Calculations on the breaking of the Ge-Si bond in a cluster model of SiGe, Ge(SiH3)(OH)2-SiH3, on reaction with H2F3⁻ in the aqueous phase (microsolvated by 3 additional H2O, c(etchant) = 1 mol/L, direct path without an adduct) with LC-ωPBE-D3(BJ)/SMD//B3LYP-D4 (remark: this method missed its lab check; the change with temperature is unreliable; ωB97M-V's barriers for Ge and SiGe are far above those from measured etch rates) yield a common logarithm of the transition-state theory (TST) rate per bond per second in 1 molar etchant at 80 °C of -11.8.
Calculations on the aqueous cleavage of the B-O bond of B(OH)2-OPO(OH)2 (a cluster model of borophosphosilicate glass) by water (helped by H3PO4) (3 further explicit waters, etchant at 1 mol/L, associative path) with PBE0-D3(BJ)/SMD//B3LYP-D4 (remark: this method missed its lab check; the change with temperature is unreliable) yield a common logarithm of the transition-state theory (TST) rate per bond per second in 1 molar etchant at 80 °C of 8.2 and a common logarithm of the transition-state theory (TST) rate per bond per second in 1 molar etchant at 160 °C of 7.6.
Calculations on the aqueous cleavage of the Si-Ge bond of Si(OSiH3)2(GeH3)-GeH3 (a cluster model of SiGe under its native oxide) by water (3 further explicit waters, in pure water, direct path with no adduct) with LC-ωPBE-D3(BJ)/SMD//B3LYP-D4 (remark: this method missed its lab check; the change with temperature is unreliable; ωB97M-V's barriers for Ge and SiGe are far above those from measured etch rates) yield a log10(k_Eyring/s⁻¹) per bond at 80 °C in pure water of -1.4 and a log10(k_Eyring/s⁻¹) per bond at 160 °C in pure water of -0.3.
With PBE0-D3(BJ)/SMD//B3LYP-D4, we obtain for the breaking of the Si-C bond in a cluster model of SiC or SiCO, Si(OH)3-CH2SiH3, through acid hydrolysis with H3O⁺ in water (microsolvated by 4 additional H2O, c(etchant) = 1 mol/L, direct path without an adduct) (remark: this method missed its lab check; the change with temperature is unreliable; probably too high, as the hydronium must stay beside the bond) a common logarithm of the transition-state theory (TST) rate per bond per second in 1 molar etchant at 80 °C of -11.2 and a common logarithm of the transition-state theory (TST) rate per bond per second in 1 molar etchant at 160 °C of -8.6.
Calculations on water attack on cluster-modeled SiCN (Si(CH3)(OH)2-NHSiH3) with Si-N bond rupture in aqueous solution (+3 explicit H2O, pure H2O, associative) with ωB97M-V/C-PCM//B3LYP-D4 (remark: this method missed its lab check; the change with temperature is unreliable; ωB97M-V's Si-N barriers are far below those from measured etch rates) yield a log10(k_Eyring/s⁻¹) per bond at 80 °C in pure water of -3.7 and a log10(k_Eyring/s⁻¹) per bond at 160 °C in pure water of -2.4.
With ωB97M-V/C-PCM//B3LYP-D4, we obtain for the aqueous cleavage of the Si-O bond of Si(OSiH3)2F-OSiH3 (a cluster model of SiO2) by H2PO4⁻ (3 further explicit waters, etchant at 1 mol/L, associative path) (remark: this method missed its lab check; the change with temperature is unreliable) a common logarithm of the transition-state theory (TST) rate per bond per second in 1 molar etchant at 80 °C of 4.9 and a common logarithm of the transition-state theory (TST) rate per bond per second in 1 molar etchant at 160 °C of 4.4.
With ωB97M-V/C-PCM//B3LYP-D4, we obtain for the breaking of the Ge-Si bond in a cluster model of SiGe, Ge(SiH3)3-SiH3, on reaction with HF2⁻ in the aqueous phase (microsolvated by 3 additional H2O, c(etchant) = 1 mol/L, direct path without an adduct) (remark: this method missed its lab check; the change with temperature is unreliable; ωB97M-V's barriers for Ge and SiGe are far above those from measured etch rates) a common logarithm of the transition-state theory (TST) rate per bond per second in 1 molar etchant at 80 °C of -15.9.
With DLPNO-CCSD(T)/CBS//B3LYP-D4 plus ωB97M-V/SMD solvation, we obtain for acid hydrolysis of the Si–O bond in the SiO2 cluster model Si(OSiH3)2F-OSiH3 by aqueous H3O⁺ (3 additional explicit water molecules, 1 M etchant, associative mechanism) (remark: this method missed its lab check; the change with temperature is unreliable; probably too high, as the hydronium must stay beside the bond) a common logarithm of the transition-state theory (TST) rate per bond per second in 1 molar etchant at 80 °C of -5.5 and a common logarithm of the transition-state theory (TST) rate per bond per second in 1 molar etchant at 160 °C of -3.9.